Relaxed structures from a DFT study of interstitial O at the As core of the Lomer edge dislocation in GaAs (F-43m)

They can include metastable forms and reference structures, such as a clean host or a free molecule. Learned potentials proposed many of the starting structures, and made any amorphous part.

The defect in the dipole's cell (As280Ga280O, charge -3, net moment 1 μB), relaxed in r2SCAN:
561
Lattice="19.9079 -20.1493 -2.0116 19.9108 20.1493 1.9971 0 0 16.0337" pbc="T T T"
As 30.524 -4.835 -0.128
Ga 19.951 -17.999 -0.009
As 22.048 -16.562 -0.009
As 18.088 -16.491 -0.003
Ga 24.436 -12.284 -0.009
Ga 20.453 -12.237 -0.001
Ga 16.546 -12.144 -0.004
Ga 12.627 -11.993 -0.005
As 26.51 -10.892 -0.014
As 18.533 -10.753 -0.003
As 22.462 -10.803 -0.005
As 10.614 -10.68 -0.001
As 14.633 -10.685 -0.004
Ga 8.632 -6.679 -0.001
Ga 12.598 -6.679 -0.003
Ga 16.499 -6.566 -0.003
Ga 20.375 -6.469 -0.007
Ga 24.384 -6.47 -0.001
Ga 28.507 -6.357 -0.024
Ga 32.542 -6.357 -0.025
As 10.614 -5.366 -0.003
As 6.727 -5.227 -0.001
As 14.503 -5.227 -0.003
As 18.353 -5.038 -0.005
As 22.32 -5.021 -0.011
As 26.347 -4.989 -0.005
As 34.702 -4.988 -0.009
Ga 9.399 -1.24 -0.003
Ga 11.832 -1.241 -0.003
Ga 5.554 -0.82 -0.001
Ga 15.676 -0.82 -0.005
Ga 1.542 -0.734 0
Ga 19.689 -0.734 -0.008
Ga 23.731 -0.691 -0.009
Ga 37.319 -0.69 -0.017
Ga 27.736 -0.61 0.014
Ga 33.311 -0.61 0.013
Ga 30.525 -3.396 1.918
As 19.554 -19.398 1.999
Ga 18.301 -15.089 2.004
Ga 22.259 -15.141 1.996
As 20.336 -13.662 2
As 24.346 -13.741 1.992
As 16.475 -13.521 2.001
Ga 18.534 -9.358 2
Ga 22.463 -9.36 2
Ga 26.508 -9.396 1.986
Ga 30.524 -9.396 1.984
Ga 10.615 -9.339 2.003
Ga 14.624 -9.34 2.001
As 8.606 -8.021 2.004
As 12.622 -8.02 2.002
As 16.575 -7.937 2.001
As 20.473 -7.897 1.998
As 24.467 -7.932 2
As 28.507 -7.882 1.973
Ga 10.615 -4.033 2.002
Ga 6.843 -3.864 2.003
Ga 14.388 -3.864 2.001
Ga 18.164 -3.622 1.999
Ga 22.134 -3.59 1.995
Ga 26.222 -3.518 1.992
Ga 34.826 -3.518 1.988
As 8.791 -2.515 2.002
As 12.439 -2.516 2.002
As 5.12 -2.214 2.003
As 16.11 -2.214 1.999
As 20.047 -2.142 1.997
As 24.056 -2.112 1.998
As 36.993 -2.111 1.99
As 28.202 -2.013 2.001
As 32.846 -2.013 1.999
Ga 8.186 1.91 2.001
Ga 13.046 1.91 1.999
Ga 4.057 2.102 2.004
Ga 17.175 2.102 1.997
Ga 21.19 2.149 1.997
Ga 25.105 2.212 1.992
Ga 35.946 2.212 1.988
Ga 28.789 2.661 1.991
Ga 32.259 2.66 1.987
As 10.616 3.104 1.999
As 6.245 3.468 2.001
As 14.987 3.468 1.998
As 19.093 3.587 1.999
As 23.052 3.658 2
As 26.767 3.925 1.996
As 34.282 3.925 1.993
As 30.524 4.261 1.992
Ga 8.603 7.719 1.998
Ga 12.63 7.719 1.998
Ga 16.704 7.864 2
Ga 20.687 7.913 2.003
Ga 24.593 8.005 1.999
Ga 28.513 8.156 1.994
As 10.616 9.238 1.996
As 14.63 9.257 1.997
As 18.678 9.346 2.001
As 22.607 9.397 2
As 26.506 9.463 1.997
Ga 24.642 13.583 1.997
Ga 16.758 13.679 2.008
Ga 20.766 13.68 1.998
As 18.821 15.129 1.995
As 22.787 15.112 1.997
Ga 19.945 -18.002 4.008
As 22.044 -16.564 4.001
As 18.08 -16.496 4.009
Ga 24.435 -12.286 3.994
Ga 20.452 -12.238 4
Ga 16.546 -12.144 4.005
Ga 12.627 -11.994 4.01
As 26.509 -10.894 3.986
As 18.533 -10.752 4.003
As 22.461 -10.805 4.001
As 10.614 -10.681 4.007
As 14.633 -10.686 4.006
Ga 8.631 -6.679 4.008
Ga 12.598 -6.678 4.006
Ga 16.501 -6.565 4.005
Ga 20.377 -6.471 4.003
Ga 24.392 -6.464 4
Ga 28.484 -6.391 3.978
Ga 32.565 -6.391 3.977
As 10.614 -5.366 4.006
As 6.726 -5.226 4.007
As 14.504 -5.226 4.005
As 18.357 -5.037 4.004
As 22.324 -5.023 4.002
As 26.366 -4.979 3.999
As 34.683 -4.978 3.994
As 30.524 -4.871 3.954
Ga 9.398 -1.239 4.006
Ga 11.833 -1.24 4.006
Ga 5.551 -0.821 4.008
Ga 15.68 -0.821 4.003
Ga 1.536 -0.737 4.01
Ga 19.695 -0.738 4.003
Ga 23.735 -0.696 4.005
Ga 37.316 -0.695 3.997
Ga 27.787 -0.635 4.006
Ga 33.26 -0.634 4.004
As 7.751 0.528 4.005
As 13.48 0.528 4.003
As 3.679 0.698 4.009
As 17.552 0.699 4.002
As 21.585 0.751 4.005
As 25.607 0.841 4.007
As 35.444 0.841 4.002
As 29.277 1.326 3.999
As 31.77 1.325 3.996
Ga 10.616 4.632 4.003
Ga 6.405 4.911 4.005
Ga 14.827 4.91 4.002
Ga 18.882 5.008 4.004
Ga 22.839 5.06 4.007
Ga 26.677 5.292 4.002
Ga 34.372 5.292 3.998
Ga 30.525 5.557 4
As 8.583 6.21 4.001
As 12.649 6.21 4
As 16.794 6.408 4.002
As 20.804 6.487 4.004
As 24.664 6.629 4.003
As 28.517 6.826 4.001
As 32.533 6.826 3.999
Ga 14.633 10.753 3.997
Ga 18.677 10.789 4.006
Ga 22.606 10.792 4.003
Ga 26.516 10.809 4.002
As 16.673 12.218 4.008
As 24.565 12.213 4.002
As 12.633 12.267 3.983
As 20.666 12.253 4.003
Ga 22.977 16.527 4.001
Ga 19.006 16.56 4.002
As 21.094 18.007 4.001
As 19.547 -19.397 6.014
Ga 18.317 -15.072 6.002
Ga 22.266 -15.138 6.002
As 20.348 -13.653 6.002
As 24.351 -13.738 5.999
As 16.478 -13.519 6.007
Ga 18.535 -9.359 6.008
Ga 22.465 -9.358 6.004
Ga 26.5 -9.408 5.989
Ga 10.615 -9.339 6.012
Ga 14.626 -9.34 6.011
As 8.605 -8.021 6.012
As 12.623 -8.021 6.01
As 16.577 -7.936 6.009
As 20.475 -7.896 6.008
As 24.471 -7.927 6.003
As 28.501 -7.904 5.977
Ga 10.615 -4.033 6.01
Ga 6.842 -3.863 6.011
Ga 14.389 -3.864 6.01
Ga 18.166 -3.622 6.008
Ga 22.139 -3.589 6.008
Ga 26.227 -3.521 6.006
Ga 34.821 -3.52 6.002
Ga 30.524 -3.382 5.972
As 8.791 -2.515 6.01
As 12.439 -2.516 6.01
As 5.118 -2.214 6.012
As 16.111 -2.214 6.008
As 20.05 -2.142 6.009
As 24.062 -2.114 6.012
As 36.987 -2.112 6.003
As 28.209 -2.018 6.009
As 32.838 -2.018 6.007
Ga 8.184 1.91 6.01
Ga 13.048 1.91 6.007
Ga 4.054 2.101 6.014
Ga 17.178 2.101 6.007
Ga 21.195 2.147 6.014
Ga 25.117 2.2 6.03
Ga 35.933 2.201 6.025
Ga 28.788 2.664 6.002
Ga 32.261 2.664 5.998
As 10.616 3.103 6.007
As 6.243 3.467 6.009
As 14.989 3.467 6.006
As 19.096 3.585 6.009
As 23.06 3.653 6.012
As 26.766 3.926 6.009
As 34.283 3.926 6.005
As 30.525 4.263 6.008
Ga 8.602 7.717 6.003
Ga 12.63 7.717 6.002
Ga 16.705 7.863 6.003
Ga 20.688 7.912 6.005
Ga 24.594 8.005 6.007
Ga 28.513 8.155 6.009
As 10.616 9.236 5.997
As 14.631 9.255 5.998
As 18.679 9.343 6.007
As 22.607 9.398 6.006
As 26.506 9.463 6.007
Ga 24.64 13.585 6.006
Ga 16.749 13.686 6.008
Ga 20.763 13.678 6.008
As 18.816 15.127 6.009
As 22.783 15.112 6.006
As 30.524 -4.962 7.922
Ga 19.965 -17.99 8.016
As 22.061 -16.557 8.007
As 18.121 -16.462 8.004
Ga 24.437 -12.286 8.003
Ga 20.454 -12.236 8.009
Ga 16.547 -12.148 8.015
Ga 12.628 -11.993 8.017
As 26.51 -10.894 7.998
As 18.533 -10.754 8.012
As 22.464 -10.803 8.008
As 10.614 -10.68 8.016
As 14.635 -10.687 8.014
Ga 8.631 -6.679 8.016
Ga 12.599 -6.678 8.014
Ga 16.502 -6.565 8.013
Ga 20.38 -6.468 8.013
Ga 24.392 -6.463 8.008
Ga 28.468 -6.419 7.98
Ga 32.581 -6.42 7.979
As 10.614 -5.366 8.014
As 6.725 -5.227 8.015
As 14.505 -5.227 8.013
As 18.358 -5.037 8.012
As 22.328 -5.019 8.016
As 26.367 -4.98 8.012
As 34.681 -4.98 8.008
Ga 9.398 -1.239 8.014
Ga 11.833 -1.24 8.014
Ga 5.549 -0.821 8.016
Ga 15.681 -0.821 8.012
Ga 1.53 -0.735 8.022
Ga 19.7 -0.735 8.015
Ga 23.755 -0.695 8.024
Ga 37.295 -0.694 8.016
Ga 27.806 -0.638 8.024
Ga 33.241 -0.638 8.023
As 7.75 0.528 8.014
As 13.48 0.528 8.012
As 3.678 0.699 8.019
As 17.552 0.699 8.012
As 21.592 0.751 8.02
As 29.279 1.325 8.006
As 31.769 1.326 8.003
Ga 10.616 4.633 8.009
Ga 6.408 4.912 8.012
Ga 14.824 4.912 8.008
Ga 18.875 5.011 8.01
Ga 22.823 5.076 8.006
Ga 26.675 5.294 8.018
Ga 34.374 5.294 8.014
Ga 30.525 5.546 8.026
As 8.585 6.211 8.008
As 12.647 6.211 8.007
As 16.788 6.411 8.008
As 20.792 6.496 8.006
As 24.661 6.63 8.009
As 28.519 6.822 8.013
As 32.53 6.822 8.011
Ga 10.616 10.738 8.001
Ga 14.64 10.741 8
Ga 18.675 10.791 8.01
Ga 22.605 10.791 8.012
Ga 26.513 10.809 8.011
As 12.64 12.245 7.988
As 16.669 12.222 8.011
As 24.563 12.214 8.01
As 20.665 12.253 8.013
Ga 22.974 16.527 8.011
Ga 19.001 16.561 8.015
As 21.09 18.007 8.013
As 25.612 0.855 8.057
As 35.438 0.857 8.052
Ga 30.524 -3.519 9.919
As 28.315 -2.136 9.938
As 32.732 -2.136 9.937
As 19.579 -19.39 10.014
Ga 18.323 -15.07 10.017
Ga 22.269 -15.135 10.012
As 24.354 -13.735 10.01
As 20.352 -13.649 10.016
As 16.475 -13.525 10.018
Ga 18.535 -9.36 10.016
Ga 22.466 -9.359 10.013
Ga 26.502 -9.407 10.003
Ga 10.615 -9.339 10.02
Ga 14.627 -9.34 10.018
As 8.605 -8.021 10.02
As 12.623 -8.021 10.018
As 16.577 -7.937 10.017
As 20.474 -7.898 10.015
As 24.471 -7.929 10.011
As 28.5 -7.904 9.996
Ga 10.615 -4.033 10.018
Ga 6.84 -3.864 10.019
Ga 14.391 -3.864 10.017
Ga 18.17 -3.621 10.017
Ga 22.158 -3.577 10.022
Ga 26.245 -3.518 10.03
Ga 34.804 -3.518 10.026
As 8.79 -2.516 10.017
As 12.44 -2.517 10.018
As 5.117 -2.215 10.021
As 16.113 -2.214 10.017
As 20.055 -2.142 10.019
As 24.081 -2.098 10.039
As 36.968 -2.097 10.031
Ga 8.189 1.911 10.017
Ga 13.042 1.911 10.015
Ga 4.066 2.105 10.02
Ga 17.166 2.105 10.014
Ga 21.175 2.158 10.021
Ga 28.759 2.648 10.009
Ga 32.29 2.648 10.006
As 10.616 3.106 10.014
As 6.251 3.47 10.017
As 14.98 3.47 10.014
As 19.078 3.592 10.015
As 23.018 3.686 10.007
As 26.741 3.92 10.012
As 34.308 3.92 10.008
As 30.524 4.229 10.023
Ga 8.602 7.716 10.012
Ga 12.63 7.716 10.011
Ga 16.704 7.863 10.012
Ga 20.686 7.914 10.013
Ga 24.592 8.001 10.017
Ga 28.512 8.156 10.016
As 10.616 9.234 10.008
As 14.63 9.255 10.009
As 18.676 9.346 10.014
As 22.607 9.396 10.015
As 26.504 9.462 10.015
Ga 24.639 13.584 10.014
Ga 16.748 13.687 10.017
Ga 20.76 13.681 10.018
As 18.813 15.131 10.022
As 22.782 15.112 10.015
Ga 25.041 2.229 10.096
Ga 36.01 2.231 10.09
Ga 19.967 -17.989 12.012
As 22.063 -16.556 12.017
As 18.123 -16.461 12.031
Ga 24.438 -12.284 12.015
Ga 20.455 -12.235 12.021
Ga 16.547 -12.148 12.019
Ga 12.628 -11.993 12.021
As 26.511 -10.891 12.012
As 18.533 -10.754 12.021
As 22.464 -10.803 12.019
As 10.614 -10.681 12.024
As 14.635 -10.686 12.022
Ga 8.631 -6.679 12.024
Ga 12.599 -6.679 12.022
Ga 16.501 -6.566 12.021
Ga 20.377 -6.471 12.018
Ga 24.393 -6.463 12.015
Ga 28.489 -6.415 12.007
Ga 32.561 -6.415 12.006
As 10.614 -5.366 12.022
As 6.726 -5.227 12.024
As 14.504 -5.227 12.022
As 18.356 -5.038 12.02
As 22.323 -5.023 12.02
As 26.368 -4.985 12.026
As 34.681 -4.985 12.022
As 30.524 -4.945 11.979
Ga 9.399 -1.241 12.021
Ga 11.832 -1.242 12.022
Ga 5.56 -0.82 12.023
Ga 15.67 -0.82 12.019
Ga 1.551 -0.728 12.025
Ga 19.68 -0.728 12.018
Ga 23.772 -0.605 12.019
Ga 37.278 -0.604 12.011
As 7.757 0.53 12.022
As 13.473 0.53 12.02
As 3.694 0.702 12.025
As 17.537 0.702 12.018
As 21.56 0.759 12.02
As 25.641 0.89 12.023
As 35.412 0.894 12.019
As 29.275 1.327 12.014
As 31.774 1.327 12.012
Ga 10.616 4.633 12.019
Ga 6.41 4.913 12.021
Ga 14.822 4.913 12.018
Ga 18.871 5.014 12.02
Ga 22.817 5.079 12.02
Ga 26.681 5.287 12.02
Ga 34.368 5.286 12.017
Ga 30.525 5.545 12.018
As 8.586 6.213 12.019
As 12.646 6.213 12.018
As 16.785 6.413 12.019
As 20.788 6.501 12.019
As 24.663 6.625 12.02
As 28.519 6.821 12.018
As 32.53 6.821 12.017
Ga 10.616 10.74 12.013
Ga 14.639 10.742 12.015
Ga 18.675 10.79 12.019
Ga 22.605 10.79 12.019
Ga 26.513 10.809 12.018
As 12.641 12.245 12.008
As 16.67 12.221 12.019
As 24.563 12.213 12.018
As 20.666 12.251 12.02
Ga 22.971 16.528 12.019
Ga 18.983 16.572 12.029
As 21.086 18.007 12.023
Ga 28.796 -1.063 12.085
Ga 32.252 -1.063 12.084
O 30.524 -1.77 12.406
Ga 30.525 -3.204 13.815
Ga 25.039 2.234 13.947
Ga 36.011 2.235 13.944
As 19.562 -19.393 14.018
Ga 18.318 -15.07 14.033
Ga 22.267 -15.137 14.022
As 20.349 -13.651 14.029
As 24.352 -13.737 14.02
As 16.478 -13.519 14.028
Ga 18.535 -9.36 14.024
Ga 22.466 -9.358 14.023
Ga 26.505 -9.399 14.017
Ga 30.525 -9.401 14.014
Ga 10.615 -9.339 14.027
Ga 14.626 -9.34 14.025
As 8.605 -8.021 14.028
As 12.623 -8.021 14.026
As 16.577 -7.936 14.025
As 20.474 -7.897 14.024
As 24.47 -7.926 14.022
As 28.504 -7.893 14.021
Ga 10.615 -4.033 14.027
Ga 6.845 -3.865 14.028
Ga 14.386 -3.865 14.026
Ga 18.156 -3.622 14.024
Ga 22.12 -3.579 14.018
Ga 26.144 -3.526 14.03
Ga 34.905 -3.525 14.026
As 8.792 -2.515 14.026
As 12.438 -2.517 14.027
As 5.126 -2.213 14.028
As 16.104 -2.213 14.024
As 20.033 -2.14 14.021
As 24.024 -2.093 14.006
As 37.025 -2.092 13.999
Ga 8.19 1.911 14.026
Ga 13.041 1.911 14.024
Ga 4.067 2.105 14.029
Ga 17.165 2.105 14.022
Ga 21.173 2.159 14.018
Ga 28.762 2.645 14.026
Ga 32.287 2.645 14.024
As 10.616 3.106 14.024
As 6.252 3.47 14.027
As 14.98 3.47 14.023
As 19.077 3.593 14.025
As 23.016 3.688 14.034
As 26.744 3.919 14.028
As 34.305 3.919 14.025
As 30.524 4.228 14.012
Ga 8.603 7.719 14.023
Ga 12.63 7.719 14.022
Ga 16.702 7.865 14.024
Ga 20.685 7.914 14.025
Ga 24.592 8.002 14.022
Ga 28.512 8.156 14.02
As 10.616 9.238 14.022
As 14.629 9.258 14.024
As 18.676 9.346 14.025
As 22.606 9.396 14.024
As 26.504 9.463 14.022
Ga 24.64 13.584 14.022
Ga 16.749 13.686 14.024
Ga 20.763 13.678 14.023
As 18.817 15.127 14.026
As 22.784 15.111 14.023
As 28.132 -2.118 14.161
As 32.917 -2.118 14.16
As 7.753 0.529 16.031
As 13.477 0.529 16.028
As 3.685 0.7 16.033
As 17.546 0.701 16.026
As 21.578 0.755 16.024
As 25.579 0.872 16
As 35.472 0.873 15.996
As 29.274 1.312 16.026
As 31.774 1.312 16.023
Ga 10.616 4.634 16.029
Ga 6.409 4.913 16.031
Ga 14.823 4.913 16.028
Ga 18.874 5.012 16.03
Ga 22.821 5.078 16.036
Ga 26.675 5.294 16.022
Ga 34.375 5.294 16.018
Ga 30.525 5.546 16.009
As 8.585 6.212 16.028
As 12.647 6.212 16.027
As 16.788 6.412 16.029
As 20.791 6.498 16.034
As 24.661 6.631 16.03
As 28.519 6.821 16.023
As 32.531 6.822 16.022
Ga 14.635 10.75 16.029
Ga 18.674 10.791 16.029
Ga 22.605 10.79 16.028
Ga 26.514 10.809 16.026
As 16.67 12.223 16.03
As 24.563 12.213 16.026
As 12.636 12.257 16.031
As 20.666 12.252 16.028
Ga 22.985 16.527 16.027
Ga 19.021 16.571 16.025
As 21.108 18.009 16.025
